DFT results

D03 Mg<sub>3</sub>Y; vdW-DF; formation enthalpy: -0.09 eV per atom
Ca1 In1 P1 in P3m1, #156; DFT-PBEsol; formation enthalpy: -0.67 eV per atom
chalcopyrite BeGeN<sub>2</sub>; optPBE-vdW; formation enthalpy: -0.74 eV per atom
Al6 Ba2 In1 Mg1 in C222, #21; MS2; formation enthalpy: -0.30 eV per atom
Mg1 Pb1 S1 Se1 in C2/m, #12; DFT-HSE06; formation enthalpy: -0.95 eV per atom
Sr2Co6AlGa3 in P-6m2; DFT-PBEsol; formation enthalpy: -0.14 eV per atom
Ni3 Y2 Zn1 in R-3m, #166; rVV10; formation enthalpy: -0.40 eV per atom
Co3 O5 Sr2 in Immm, #71; DFT (LDA) (remark: doubtful: it includes the strain energy of another functional's geometry); formation enthalpy: -1.83 eV per atom
Ag1 Cu1 O10 S4 in P-1, #2; r2SCAN+D3(BJ) (remark: doubtful: it relaxed to a cell whose proportions differ from the given one's by over 8%); formation enthalpy: -0.98 eV per atom
Fe2 Ga1 Mo1 N1 in P4/mmm, #123; SevenNet-l3i5 (machine-learned potential); formation enthalpy: -0.20 eV per atom
Cr7Al2 in P-3m1; OFR2 (remark: doubtful: it includes the strain energy of another functional's geometry); formation enthalpy: 0.00 eV per atom
S5 Se5 Ti4 Zr1 in P3m1, #156; DFT (LDA) (remark: doubtful: it includes the strain energy of another functional's geometry); formation enthalpy: -1.31 eV per atom